Computed values

Nb3Ru, (010)-cut slab, about 9 Å thick ({110} on the underlying cubic axes) / SG4 / workfunction: 4.41 eV
Au6CuSn12 in R-3 / HSE06 / calculated electronic band gap: 0.00 eV
La3RhIn3Si2 in P31m / PBEsol / electronic DOS in a window of about ±0.4 eV centered on the Fermi energy: 0.462 states/eV per atom
Mg3Cd2HgTe6 in Cm / PET-OMat-S+D3(BJ) (machine-learned potential) / formation energy per atom: -0.53 eV per atom
Zr3Ti2S10 in C2/m / HSE06+D3(BJ) / calculated minimum direct band gap: 1.203 eV
WMo3N2 in P-4m2, neutral missing W atom (V_{W}), 24-atom cell, from the pure elements / HSE06 (remark: doubtful: it includes the strain energy of another functional's geometry) / formation energy: 1.05 eV
LaAu2Ge2 in I4/mmm, substitutional Pd on the Au site (Pd_{Au}), 1 in 10 / vdW-DF2 / electronic DOS in a window of about ±0.4 eV centered on the Fermi energy: 0.337 states/eV per atom
Fe4Co2Pt5Ni5 in Amm2, neutral Co on the Ni site (Co_{Ni}) (site 4 of 4), 32-atom cell / r2SCAN / avg. 1NN radial relaxation around the defect (+ outward, − inward): -0.003 Å / max. displacement of host atoms: 0.031 Å